AuCa$_{2}$ (I4/mmm) (lattice parameters set to Ca$_{2}$Rh values) was studied in WC+SOC (remark: doubtful), where its average DOS within approximately ±0.2 eV of the Fermi level equals 0.752 states/eV per atom.

PdAl (P213) was studied in HSEsol, where its average DOS within approximately ±0.2 eV of the Fermi level equals 0.205 states/eV per atom.

Sc2CuAuC (P4/mmm) (at 4 GPa) was studied in HSE03, where its average DOS within approximately ±0.2 eV of the Fermi level equals 0.421 states/eV per atom.

Within HSE12, Ti$_{2}$SiGe (Cmmm) is found to have an average DOS within approximately ±0.2 eV of the Fermi level of 0.362 states/eV per atom and an average electron speed at the Fermi level of 4.642 10⁵ m/s.

PtMgLiSb (F$\bar{4}$3m) was studied in DFT-PBEsol, where its average DOS within approximately ±0.2 eV of the Fermi level equals 0.122 states/eV per atom.

Within SCAN, ZnN (F-43m) is found to have an average DOS within approximately ±0.2 eV of the Fermi level of 0.745 states/eV per atom and an average electron speed at the Fermi level of 4.698 10⁵ m/s.

InZnHf$_{2}$ (P4/mmm) was studied in rev-vdW-DF2, where its average DOS within approximately ±0.2 eV of the Fermi level equals 0.820 states/eV per atom and its average electron speed at the Fermi level equals 3.263 10⁵ m/s.

Within DFT-r2SCAN, Zr$_{2}$Hf$_{2}$N$_{3}$ (I4/mmm) (lattice parameters set to Hf$_{2}$Nb$_{2}$N$_{3}$ values) is found to have an average DOS within approximately ±0.2 eV of the Fermi level of 0.457 states/eV per atom.

ZnCuSr$_{2}$O$_{4}$ (P4/mmm) (biaxial ε$_{∥}$ = +2%, (001) plane) was studied in DFT-HSE06, where its average DOS within approximately ±0.2 eV of the Fermi level equals 0.074 states/eV per atom, its ΔE vs. the undeformed cell equals 8.025 meV per atom and its avg. in-plane stress (+ = tension) equals 3.836 GPa.

NbTiB4 (P6/mmm) (on the lattice of ZrTiB4) was studied in HSEsol+SOC, where its average DOS within approximately ±0.2 eV of the Fermi level equals 0.227 states/eV per atom.

Within DFT-PBEsol, Cu$_{2}$ZrSc$_{3}$ (P4/mmm) (biaxial ε$_{∥}$ = -1.2%, (001) plane) is found to have an average DOS within approximately ±0.2 eV of the Fermi level of 0.901 states/eV per atom, a ΔE vs. the undeformed cell of 2.564 meV per atom and an avg. in-plane stress (+ = tension) of -1.742 GPa.

Within DFT-HSE06, RuHfN (P4/nmm) is found to have an average DOS within approximately ±0.2 eV of the Fermi level of 0.368 states/eV per atom.